Simulation summary

Ga2O3 in the amorphous phase, O atom (neighbours Ga at 1.93 Å (which has 6 O), Ga at 1.95 Å (5 O), Ga at 1.96 Å (5 O), Ga at 2.04 Å (4 O); 4.39 Å from the defect) at an O vacancy holding one H (charge 0; as H on metal; the missing O was bonded to 3 Ga; nearest metals Ga at 1.8 Å, Ga at 2.0 Å, Ga at 2.6 Å, Ga at 2.7 Å and Ga at 3.0 Å) by HSE06 on r²SCAN geometries (remark: a learned potential made the glass; it may ionize in a larger cell; this form is never the stable one in HSE06) -> s-orbital spin population in the atom's PAW sphere 0.008 electrons, np↑ − np↓ within the atomic PAW sphere 0.033 electrons